Relaxed structures from a DFT study of these cases:
- C on O's site with added H near the interface of amorphous Al2O3 on amorphous InGaZn4O7
- C on O's site near the interface of amorphous Al2O3 on amorphous InGaZn4O7

They can include metastable forms and reference structures, such as a clean host or a free molecule. Learned potentials proposed many of the starting structures, and made any amorphous part.

A periodic cell (Al52CGa11In11O154Zn44, charge -1, net moment 1 μB), relaxed in r2SCAN:
273
Lattice="11 0 0 0 11 0 0 0 25.5228" pbc="T T T"
Al 3.618 1.352 0.035
O 5.506 3.902 0.146
Zn 3.548 4.412 0.06
O 8.549 7.744 0.127
Zn 0.552 1.338 0.175
Al 10.67 4.583 0.34
Zn 2.166 6.999 0.424
Zn 5.061 8.622 0.355
Ga 6.634 0.488 0.499
Zn 10.48 7.933 0.522
O 6.982 9.719 0.537
In 7.54 5.805 0.667
O 3.189 8.86 0.77
Zn 8.634 2.272 1.405
O 2.955 5.613 1.43
O 5.96 7.202 1.392
O 3.981 1.828 1.695
O 10.441 1.544 1.788
O 7.783 3.941 2.031
O 6.879 1.356 2.093
O 10.865 4.445 2.121
O 0.867 7.595 2.101
In 7.727 8.445 2.09
In 5.727 3.186 2.246
Zn 4.428 6.52 2.375
O 8.554 6.559 2.501
Zn 1.333 5.691 2.646
Zn 2.365 8.878 2.633
O 9.573 9.386 2.738
Zn 10.803 10.869 2.725
O 1.727 10.665 2.985
Ga 3.084 0.931 3.07
Zn 0.362 2.728 3.148
O 4.84 4.836 3.262
In 9.013 4.796 3.576
Zn 10.471 7.763 3.605
O 3.806 7.933 3.612
O 6.968 9.684 3.564
O 2.193 2.406 3.803
O 4.451 0.003 3.88
Zn 6.353 0.684 3.862
O 5.581 2.543 4.398
O 2.083 5.417 4.447
Zn 5.281 9.034 4.388
Ga 8.683 10.064 4.452
O 10.333 0.118 4.71
O 10.215 3.243 4.697
In 3.502 3.78 4.704
Zn 5.742 5.712 4.708
O 10.214 6.123 4.76
O 0.959 8.345 4.892
Zn 2.616 7.269 5.059
O 7.58 5.055 5.17
O 7.772 0.485 5.334
O 9.027 8.471 5.271
Zn 1.006 10.266 5.295
O 6.238 7.406 5.373
In 0.459 4.744 5.696
Zn 4.383 0.526 5.763
Zn 9.498 1.609 5.816
Ga 8.014 6.926 5.79
O 4.76 4.649 6.129
O 2.519 0.198 6.17
In 6.573 3.334 6.184
O 5.274 9.793 6.245
O 1.927 3.497 6.613
In 10.744 7.83 6.623
O 3.299 7.773 6.806
Zn 6.764 10.91 6.919
Zn 1.581 1.603 6.993
O 5.468 1.569 7.08
Zn 5.276 8.039 7.054
O 8.296 2.534 7.202
O 0.874 6.009 7.442
O 0.816 9.463 7.404
Zn 2.829 9.615 7.43
O 10.759 1.365 7.514
C 8.888 6.966 7.528
Zn 4.73 5.075 8.015
O 8.938 5.71 8.208
Zn 2.512 6.82 8.26
O 6.365 4.099 8.373
Zn 9.822 2.765 8.473
Ga 1.949 3.867 8.454
O 5.534 6.832 8.526
Zn 4.226 1.215 8.551
Zn 0.086 10.756 8.606
Zn 6.956 2.274 8.742
O 7.063 10.254 8.679
O 2.56 2.162 8.913
In 8.296 8.596 8.881
O 3.899 10.322 8.913
Zn 10.667 5.802 9.004
Zn 7.2 5.672 9.095
O 3.14 5.071 9.169
O 0.284 3.908 9.351
O 9.597 10.076 9.742
O 2.489 7.71 9.933
O 5.627 1.467 9.96
O 8.604 2.174 10.027
Zn 5.749 10.37 10.168
O 1.221 10.963 10.217
O 7.507 7.171 10.398
Zn 5.48 7.396 10.373
O 10.583 6.995 10.479
Ga 8.604 0.368 10.684
In 2.898 9.661 10.677
In 2.129 1.72 10.965
Zn 3.502 5.107 11.221
Ga 1.231 7.275 11.178
O 4.825 8.947 11.295
Ga 5.348 2.463 11.443
Ga 8.329 3.412 11.406
O 6.575 3.881 11.409
Zn 0.375 4.407 11.362
Zn 10.83 9.988 11.381
O 7.17 10.653 11.498
O 3.682 3.208 11.634
O 9.486 4.793 11.654
Zn 8.96 7.091 11.671
O 3.47 0.362 11.855
O 4.956 6.193 11.919
O 9.868 0.528 12.03
O 1.735 5.713 12.094
O 1.258 8.868 12.084
O 0.748 2.699 12.188
O 9.409 8.738 12.665
Zn 6.457 5.346 12.777
O 8.421 2.507 13.037
Zn 4.758 7.881 12.991
Zn 7.768 9.697 13.03
Ga 10.22 1.956 13.136
O 5.574 1.643 13.205
Al 4.073 0.531 13.471
O 8.041 6.271 13.533
Zn 9.695 5.303 13.653
Zn 0.025 8.621 13.686
O 3.018 7.522 13.871
Zn 4.284 3.256 14.048
Al 2.005 6.059 14.027
Zn 1.581 2.694 14.147
O 6.382 8.363 14.094
Ga 7.027 2.385 14.222
O 2.726 4.421 14.25
O 0.203 6.683 14.169
O 10.501 3.755 14.349
O 6.192 4.098 14.337
O 0.201 1.244 14.445
O 3.162 1.635 14.392
O 4.228 9.967 14.352
O 7.207 10.697 14.636
Al 7.608 7.325 14.928
O 1.247 9.624 14.865
Al 2.861 8.899 14.953
Al 5.801 9.777 15.259
Al 0.37 10.995 15.585
O 7.771 1.9 15.839
O 9.094 7.813 15.809
O 1.77 6.013 15.949
Al 8.126 0.196 16.025
Al 5.88 4.803 16.047
O 4.323 5.711 15.999
Al 0.131 6.737 16.007
O 9.705 10.423 15.965
O 4.595 3.26 16.149
Al 10.73 3.79 16.081
Al 2.939 4.449 16.14
O 1.462 3.266 16.248
O 6.817 6.401 16.182
O 5.314 0.169 16.564
O 10.08 5.428 16.562
O 3.184 8.393 16.6
O 6.387 8.92 16.699
O 7.368 4.186 16.989
Al 9.73 8.962 16.972
O 0.875 0.546 17.094
Al 4.824 1.797 17.106
O 0.329 8.191 17.066
O 9.833 2.892 17.235
Al 3.51 6.504 17.409
Al 1.601 2.013 17.526
Al 8.543 5.382 17.53
Al 7.94 2.573 17.557
O 7.724 0.008 17.755
Al 6.412 7.469 17.777
Al 1.914 8.647 17.842
O 3.269 1.545 17.933
O 3.042 4.738 17.919
Al 6.064 10.26 17.994
O 6.151 2.348 18.21
O 5.031 6.538 18.413
O 7.78 6.623 18.545
O 2.421 7.194 18.632
O 9.472 9.431 18.663
O 2.22 10.04 18.834
O 1.083 2.953 18.92
O 8.778 1.914 19.096
Al 10.193 3.087 19.098
O 9.153 4.584 19.082
O 5.936 8.818 19.062
Al 8.932 0.148 19.246
O 5.08 0.152 19.335
Al 3.319 0.356 19.254
Al 2.493 4.197 19.484
Al 5.721 3.104 19.723
O 6.445 4.698 20.043
O 3.923 3.109 20.09
O 1.115 5.302 20.065
Al 8.17 5.63 20.147
Al 5.178 5.934 20.07
O 0.722 8.417 20.127
Al 9.995 8.503 20.055
O 10.663 0.263 20.251
Al 2.012 6.963 20.339
Al 1.169 10.151 20.422
O 9.334 6.99 20.451
O 7.738 10.806 20.547
O 3.554 5.58 20.621
Al 5.014 8.647 20.567
O 2.429 0.429 20.79
Al 6.096 0.356 20.892
O 10.519 3.04 20.934
O 3.288 8.336 20.976
O 5.887 2.084 21.15
O 5.84 7.162 21.171
Al 0.554 4.372 21.427
O 9.508 9.191 21.622
Al 10.731 1.439 21.665
O 5.272 9.986 21.652
Al 4.226 2.639 21.842
O 2.178 3.76 22.03
O 8.354 5.554 22.011
O 1.818 6.64 22.138
Al 9.019 7.302 22.178
Al 8.396 10.48 22.216
O 0.928 10.076 22.355
O 9.216 1.132 22.504
Al 3.268 5.338 22.51
Al 2.331 0.322 22.592
O 3.942 1.152 22.761
O 4.698 4.092 22.796
Al 2.96 8.066 22.756
O 1.053 1.626 22.924
O 6.818 0.326 22.956
O 10.764 4.827 22.952
O 7.615 7.956 22.971
O 4.2 6.824 23.143
Al 5.963 7.221 23.071
Al 8.933 4.591 23.338
O 10.428 7.5 23.25
O 7.533 3.381 23.373
Al 10.607 9.307 23.389
Al 5.049 10.552 23.383
Al 7.88 1.663 23.533
O 3.242 9.839 23.471
Al 0.802 6.365 23.67
Al 1.643 3.273 23.776
O 8.953 9.95 23.879
Al 6.024 4.223 23.985
O 2.256 5.089 24.078
O 5.73 8.861 24.067
O 6.535 5.882 24.177
O 1.928 7.861 24.228
Al 7.691 8.883 24.539
O 3.026 2.752 24.759
Al 2.107 9.569 25.007
O 5.041 0.414 25.058
O 0.386 3.17 25.083
O 9.06 4.727 25.112
O 0.285 9.536 25.09
O 8.001 1.464 25.251
O 2.168 0.335 25.431
O 0.305 6.163 25.425

A periodic cell (Al52CGa11In11O154Zn44, charge +4), relaxed in r2SCAN:
273
Lattice="11 0 0 0 11 0 0 0 25.5228" pbc="T T T"
O 2.183 0.255 0.048
Al 3.622 1.284 0.015
Zn 2.514 6.746 0.046
Zn 0.541 1.278 0.076
Zn 3.594 4.287 0.082
O 5.564 3.906 0.163
Al 10.643 4.573 0.301
O 8.562 7.617 0.322
Zn 5.085 8.611 0.351
Ga 6.661 0.435 0.498
In 7.359 5.695 0.514
Zn 10.578 7.862 0.496
O 7.024 9.663 0.628
O 3.203 8.723 0.744
Zn 8.641 2.26 1.345
O 2.99 5.559 1.427
O 5.979 7.139 1.381
O 3.982 1.818 1.682
O 10.438 1.497 1.785
O 7.75 3.959 1.954
O 6.896 1.328 2.115
O 10.779 4.459 2.122
In 7.731 8.384 2.165
In 5.698 3.124 2.264
O 0.781 7.607 2.275
Zn 4.476 6.439 2.353
Zn 1.322 5.726 2.474
Zn 2.382 8.799 2.514
Zn 10.728 10.809 2.676
Ga 3.059 0.879 2.982
O 1.688 10.578 3.045
Zn 0.359 2.682 3.116
O 9.573 9.268 3.083
O 8.17 6.631 3.214
O 4.841 4.784 3.313
In 9.018 4.644 3.467
O 3.843 7.862 3.598
O 7.001 9.559 3.735
Zn 6.345 0.563 3.812
O 2.167 2.333 3.795
O 4.395 10.903 3.821
Zn 10.699 7.792 3.875
O 5.408 2.381 4.429
O 1.926 5.462 4.404
Zn 5.21 9.016 4.372
Ga 8.713 10.13 4.571
O 10.334 0.213 4.719
O 10.247 3.304 4.678
In 3.365 3.817 4.658
Zn 5.732 5.649 4.806
O 9.979 6.276 4.985
Zn 2.665 7.244 4.988
O 7.564 4.755 5.095
Ga 8.14 6.646 5.105
Zn 1.116 10.414 5.061
O 1.029 8.432 5.209
O 7.713 0.492 5.36
Zn 4.352 0.743 5.584
O 6.493 7.232 5.627
In 0.355 4.809 5.721
Zn 9.531 1.656 5.862
O 4.674 4.589 6.067
O 8.85 8.765 6.055
O 2.499 0.167 6.247
In 6.512 3.174 6.155
O 5.206 9.709 6.199
O 1.893 3.602 6.606
O 3.073 7.809 6.849
Zn 6.702 10.898 6.944
O 5.422 1.458 7.053
Zn 1.696 1.677 7.108
O 8.257 2.427 7.18
C 9.428 8.872 7.197
Zn 3.538 9.723 7.217
In 0.994 7.899 7.294
Zn 5.99 8.194 7.261
O 10.538 9.537 7.274
O 10.811 1.561 7.516
O 0.446 5.934 7.5
Zn 4.7 4.983 7.922
O 6.279 4.014 8.23
O 6.842 9.615 8.432
Zn 9.772 2.906 8.541
Ga 1.959 4.037 8.453
Zn 4.311 1.363 8.647
O 5.377 6.864 8.577
Zn 3.453 7.139 8.678
Zn 10.902 0.179 8.798
Zn 7.119 2.338 8.807
O 2.651 2.304 8.88
O 3.969 10.433 8.946
O 3.199 5.219 9.115
Zn 10.321 5.623 9.079
O 8.812 4.506 9.32
Zn 7.09 5.378 9.326
O 1.919 8.138 9.288
In 8.548 8.629 9.296
O 0.423 3.926 9.44
O 9.567 10.333 9.877
O 5.798 1.471 9.96
O 10.295 7.297 10.044
O 8.652 2.095 10.138
Zn 5.701 10.286 10.093
O 1.169 0.163 10.245
O 7.562 7.064 10.313
Zn 5.655 7.389 10.506
In 2.798 9.79 10.624
Ga 0.982 7.419 10.777
Ga 8.514 0.466 10.985
In 2.204 1.885 10.983
Ga 8.526 3.715 11.173
O 6.683 4.085 11.225
O 4.616 8.841 11.171
Zn 3.505 5.212 11.264
O 7.204 10.264 11.325
Ga 5.496 2.605 11.378
Zn 0.498 4.457 11.422
O 3.797 3.313 11.536
O 1.712 5.934 11.559
Zn 10.831 10.188 11.552
O 3.546 0.434 11.726
O 9.68 5.048 11.818
Zn 8.958 6.968 11.781
O 1.23 8.871 11.867
O 5.005 6.219 11.972
O 0.727 2.724 12.191
O 9.694 0.482 12.383
O 9.471 8.663 12.595
Zn 6.503 5.361 12.833
O 8.438 2.754 12.88
O 5.721 1.676 13.045
Zn 4.727 7.93 13.01
Zn 7.817 9.598 13.079
Ga 10.176 2.096 13.24
Al 4.196 0.607 13.34
O 8.052 6.291 13.606
Zn 0.104 8.528 13.627
Zn 9.732 5.35 13.826
O 3.019 7.611 13.905
Zn 4.292 3.373 14.017
Ga 7.107 2.461 14.136
O 6.373 8.359 14.073
O 3.249 1.744 14.181
Zn 1.596 2.7 14.183
O 2.667 4.5 14.231
O 6.157 4.109 14.318
O 0.318 6.665 14.27
O 4.267 10.049 14.251
O 10.473 3.738 14.416
Al 2.127 6.181 14.376
O 0.234 1.299 14.455
O 7.209 10.69 14.577
O 1.232 9.68 14.715
Al 2.87 9.055 14.926
Al 7.579 7.35 15.004
Al 5.799 9.801 15.248
Al 0.344 10.99 15.535
O 7.804 1.921 15.751
O 9.112 7.777 15.851
O 9.688 10.415 15.921
Al 8.122 0.208 15.972
O 4.282 5.67 16.006
O 4.57 3.231 16.137
Al 10.741 3.751 16.142
Al 5.879 4.797 16.071
Al 0.125 6.762 16.118
Al 2.99 4.339 16.221
O 1.821 6.075 16.159
O 6.745 6.401 16.188
O 1.487 3.235 16.272
O 5.325 0.158 16.537
O 10.111 5.399 16.605
O 3.189 8.574 16.561
O 6.455 8.92 16.666
O 0.912 0.473 17.048
O 7.387 4.166 16.97
Al 9.721 8.992 16.983
Al 4.82 1.772 17.111
O 0.342 8.267 17.065
O 9.833 2.836 17.269
Al 3.459 6.425 17.453
Al 1.582 1.947 17.552
Al 7.934 2.525 17.551
Al 8.564 5.338 17.57
O 7.73 0.069 17.721
Al 6.396 7.455 17.777
Al 1.948 8.714 17.814
O 3.267 1.525 17.937
O 3.074 4.673 17.98
Al 6.085 10.254 17.97
O 6.139 2.346 18.2
O 5.007 6.524 18.417
O 7.76 6.584 18.541
O 2.413 7.236 18.618
O 9.446 9.442 18.677
O 1.066 2.896 18.947
O 2.213 10.054 18.885
O 5.93 8.809 19.035
O 8.749 1.912 19.143
Al 10.176 3.054 19.141
O 9.164 4.566 19.115
O 5.089 0.138 19.323
Al 8.927 0.149 19.264
Al 3.325 0.363 19.285
Al 2.485 4.135 19.527
Al 5.721 3.076 19.735
O 3.91 3.044 20.127
O 6.429 4.674 20.063
O 1.11 5.274 20.059
Al 8.153 5.615 20.15
Al 5.168 5.914 20.071
Al 9.971 8.511 20.075
O 0.697 8.401 20.171
O 10.665 0.24 20.288
Al 1.972 6.958 20.316
Al 1.175 10.132 20.44
O 9.291 6.999 20.462
Al 4.997 8.637 20.54
O 3.551 5.546 20.638
O 7.749 10.77 20.574
O 2.438 0.427 20.834
Al 6.102 0.316 20.86
O 10.508 3.018 20.989
O 3.272 8.323 20.966
O 5.896 2.038 21.165
O 5.823 7.158 21.178
Al 0.534 4.372 21.434
Al 10.733 1.408 21.697
O 9.504 9.16 21.684
O 5.274 9.961 21.654
Al 4.247 2.565 21.852
O 8.36 5.517 22.01
O 2.133 3.761 22.073
O 1.792 6.605 22.136
Al 9.007 7.27 22.193
Al 8.384 10.444 22.257
O 0.944 10.035 22.402
Al 3.256 5.319 22.493
Al 2.341 0.284 22.613
O 9.232 1.077 22.556
Al 2.925 8.069 22.718
O 3.952 1.117 22.836
O 4.657 4.034 22.805
O 6.821 0.284 23.005
O 1.05 1.577 23.004
O 10.77 4.811 22.995
Al 5.934 7.22 23.051
O 7.629 7.86 23.069
O 4.162 6.834 23.172
Al 8.94 4.544 23.31
O 10.386 7.469 23.321
O 7.534 3.344 23.381
Al 10.592 9.281 23.401
Al 5.069 10.524 23.386
Al 7.877 1.627 23.533
O 3.252 9.812 23.51
Al 0.758 6.35 23.648
Al 1.63 3.243 23.783
Al 6.006 4.159 23.923
O 8.941 9.892 23.949
O 2.301 5.094 24.127
O 6.449 5.831 24.124
O 5.765 8.845 24.101
O 1.874 7.864 24.191
Al 7.719 8.798 24.608
O 2.995 2.693 24.787
Al 2.103 9.518 25.017
O 5.056 0.341 25.112
O 0.376 3.147 25.115
O 9.034 4.736 25.097
O 0.275 9.518 25.149
O 8.003 1.432 25.26
O 0.377 6.13 25.475

A periodic cell (Al52CGa11In11O154Zn44, charge +2), relaxed in r2SCAN:
273
Lattice="11 0 0 0 11 0 0 0 25.5228" pbc="T T T"
O 2.159 0.267 0.032
Al 3.598 1.299 0.033
Zn 0.528 1.294 0.129
Zn 3.557 4.284 0.102
Zn 2.47 6.771 0.095
O 5.49 3.835 0.172
O 8.583 7.753 0.208
Al 10.654 4.569 0.339
Zn 5.08 8.636 0.385
Ga 6.626 0.451 0.499
Zn 10.542 7.862 0.546
In 7.522 5.799 0.644
O 6.999 9.689 0.628
O 3.174 8.741 0.758
Zn 8.619 2.235 1.395
O 2.969 5.565 1.443
O 5.956 7.202 1.423
O 3.928 1.82 1.698
O 10.421 1.476 1.798
O 7.735 3.856 2.022
O 6.826 1.306 2.12
O 10.816 4.419 2.137
In 7.745 8.379 2.167
In 5.683 3.133 2.262
O 0.732 7.607 2.305
Zn 4.467 6.446 2.361
Zn 1.291 5.725 2.498
O 8.48 6.456 2.49
Zn 2.336 8.797 2.538
Zn 10.705 10.803 2.712
Ga 3.014 0.889 3.012
Zn 0.326 2.7 3.142
O 9.54 9.271 3.119
O 1.651 10.575 3.07
O 4.86 4.801 3.314
In 8.949 4.736 3.523
O 3.801 7.86 3.605
O 6.976 9.556 3.706
Zn 6.262 0.533 3.786
O 2.138 2.345 3.826
O 4.346 10.869 3.806
Zn 10.547 7.702 3.887
O 5.258 2.377 4.445
O 1.911 5.457 4.408
Zn 5.213 8.973 4.359
Ga 8.655 10.166 4.567
O 10.291 0.245 4.726
O 10.215 3.316 4.7
In 3.389 3.826 4.675
Zn 5.796 5.698 4.777
O 9.795 6.217 5.006
Zn 2.611 7.247 4.985
O 7.513 4.653 5.124
Zn 1.039 10.362 5.1
O 0.93 8.372 5.201
O 7.625 0.547 5.295
O 6.646 7.23 5.525
Zn 4.299 0.728 5.567
In 0.335 4.822 5.704
Zn 9.512 1.699 5.858
O 4.678 4.661 6.07
O 2.46 0.14 6.247
In 6.452 3.111 6.155
Ga 8.172 6.213 6.155
O 8.872 9.039 6.17
O 5.21 9.698 6.174
O 1.896 3.609 6.607
O 3.026 7.837 6.834
Zn 6.697 10.924 6.932
O 5.365 1.437 7.044
Zn 1.695 1.688 7.075
O 8.223 2.346 7.208
Zn 6.075 8.179 7.155
C 9.527 9.09 7.242
Zn 3.557 9.717 7.209
In 0.975 7.904 7.316
O 10.706 9.672 7.283
O 10.821 1.59 7.535
O 0.483 5.926 7.488
Zn 4.789 5.034 7.947
O 6.375 4.071 8.166
Ga 2.004 4.041 8.446
O 6.856 9.63 8.404
Zn 7.587 5.638 8.488
O 5.364 6.929 8.502
Zn 9.768 2.868 8.563
Zn 3.469 7.159 8.649
Zn 4.309 1.34 8.661
Zn 10.939 0.184 8.805
O 2.657 2.294 8.883
Zn 7.111 2.427 8.87
O 3.974 10.414 8.947
O 3.243 5.219 9.131
Zn 10.361 5.6 9.064
In 8.589 8.642 9.225
O 1.943 8.11 9.322
O 8.856 4.45 9.351
O 0.488 3.944 9.47
O 9.582 10.344 9.898
O 5.79 1.466 9.958
O 10.361 7.265 10.051
Zn 5.738 10.215 10.05
O 8.649 2.088 10.171
O 7.642 7.065 10.198
O 1.198 0.137 10.254
Zn 5.736 7.255 10.433
In 2.837 9.757 10.632
Ga 1.03 7.382 10.814
Ga 8.518 0.462 11.003
In 2.208 1.867 10.976
O 4.662 8.764 11.111
Ga 8.474 3.747 11.152
Zn 3.533 5.172 11.233
O 6.651 3.983 11.343
Ga 5.484 2.541 11.413
Zn 0.5 4.45 11.428
O 7.176 10.309 11.364
Zn 10.845 10.168 11.532
O 3.786 3.272 11.577
O 1.745 5.913 11.664
Zn 8.963 6.959 11.702
O 3.538 0.405 11.762
O 9.676 5.04 11.819
O 5.021 6.194 11.949
O 1.245 8.858 11.887
O 0.738 2.709 12.201
O 9.715 0.458 12.397
O 9.459 8.636 12.59
Zn 6.504 5.324 12.82
O 8.463 2.748 12.909
Zn 4.74 7.908 12.951
O 5.704 1.645 13.105
Zn 7.809 9.576 13.07
Ga 10.185 2.083 13.23
Al 4.178 0.589 13.376
O 8.038 6.279 13.598
Zn 0.089 8.54 13.619
Zn 9.714 5.345 13.803
O 3.037 7.594 13.894
Zn 4.3 3.344 14.021
Ga 7.119 2.462 14.138
O 6.359 8.344 14.079
O 3.236 1.722 14.229
Zn 1.598 2.706 14.176
O 2.69 4.49 14.236
O 6.163 4.1 14.344
Al 2.109 6.165 14.304
O 0.309 6.674 14.258
O 4.261 10.032 14.277
O 10.509 3.765 14.414
O 0.226 1.313 14.481
O 7.224 10.655 14.599
O 1.238 9.668 14.73
Al 2.875 9.02 14.928
Al 7.575 7.333 14.988
Al 5.8 9.784 15.253
Al 0.358 10.993 15.542
O 7.803 1.91 15.766
O 9.092 7.794 15.843
O 9.704 10.421 15.94
Al 8.129 0.2 15.981
O 4.303 5.679 16.02
Al 10.756 3.769 16.138
Al 5.886 4.794 16.075
O 1.83 6.064 16.116
Al 0.147 6.755 16.101
O 4.569 3.237 16.151
Al 2.993 4.363 16.211
O 6.769 6.395 16.205
O 1.497 3.246 16.276
O 5.324 0.159 16.547
O 10.117 5.415 16.615
O 3.183 8.531 16.569
O 6.414 8.911 16.686
O 7.394 4.168 16.978
Al 9.722 8.984 16.98
O 0.932 0.481 17.051
Al 4.824 1.774 17.114
O 0.341 8.252 17.063
O 9.843 2.855 17.262
Al 3.471 6.445 17.448
Al 1.596 1.96 17.549
Al 7.944 2.534 17.546
Al 8.562 5.353 17.571
O 7.731 0.042 17.725
Al 6.399 7.456 17.791
Al 1.941 8.702 17.823
O 3.275 1.529 17.95
O 3.071 4.69 17.977
Al 6.078 10.251 17.982
O 6.148 2.346 18.202
O 5.008 6.534 18.434
O 7.765 6.593 18.557
O 2.409 7.228 18.623
O 9.455 9.432 18.677
O 1.074 2.906 18.943
O 2.214 10.048 18.882
O 8.763 1.907 19.122
Al 10.184 3.063 19.132
O 9.159 4.568 19.116
O 5.942 8.812 19.061
O 5.088 0.143 19.333
Al 8.927 0.144 19.258
Al 3.324 0.358 19.289
Al 2.491 4.15 19.53
Al 5.724 3.081 19.733
O 3.921 3.063 20.137
O 6.433 4.679 20.06
O 1.11 5.283 20.06
Al 5.169 5.917 20.087
Al 9.975 8.499 20.075
Al 8.154 5.615 20.164
O 0.702 8.404 20.167
O 10.658 0.249 20.281
Al 1.984 6.958 20.328
Al 1.164 10.137 20.445
O 9.308 6.984 20.473
O 3.549 5.553 20.646
Al 5.011 8.631 20.564
O 7.741 10.787 20.564
O 2.428 0.423 20.827
Al 6.098 0.328 20.882
O 10.513 3.032 20.971
O 3.279 8.319 20.975
O 5.908 2.057 21.165
O 5.825 7.149 21.2
Al 0.533 4.386 21.438
Al 10.724 1.425 21.689
O 9.491 9.169 21.661
O 5.267 9.967 21.661
Al 4.272 2.596 21.87
O 8.337 5.536 22.031
O 2.135 3.776 22.073
O 1.795 6.61 22.143
Al 8.994 7.29 22.197
Al 8.39 10.471 22.24
O 0.926 10.05 22.397
O 9.211 1.119 22.534
Al 3.257 5.323 22.515
Al 2.332 0.3 22.609
Al 2.933 8.068 22.733
O 3.95 1.127 22.807
O 4.681 4.063 22.829
O 6.811 0.304 22.992
O 1.042 1.594 22.974
O 10.757 4.823 22.988
O 7.61 7.911 23.044
Al 5.943 7.217 23.1
O 4.169 6.831 23.185
Al 8.922 4.57 23.343
O 10.388 7.481 23.3
O 7.523 3.366 23.412
Al 10.588 9.29 23.417
Al 5.052 10.532 23.392
Al 7.868 1.646 23.548
O 3.236 9.825 23.505
Al 0.751 6.357 23.66
Al 1.614 3.247 23.781
O 8.944 9.942 23.915
Al 6.008 4.195 24.007
O 2.285 5.098 24.132
O 5.741 8.863 24.108
O 6.482 5.862 24.229
O 1.877 7.865 24.195
Al 7.708 8.863 24.59
O 2.976 2.69 24.77
Al 2.087 9.526 25.024
O 5.026 0.361 25.1
O 0.365 3.146 25.109
O 9.053 4.738 25.119
O 0.267 9.512 25.148
O 7.989 1.432 25.272
O 0.366 6.137 25.48
